DFT results

CoScGe (101̄0) in P6̄2m, No. 189, 16.5 Å film
functional: DFT (LDA)
density of states within about 0.2 eV of the Fermi energy: 0.773 states/eV per atom

CrCo2Ge in Fm-3m, (110) surface, 4.0 Å film
functional: WC
work function φ: 4.42 eV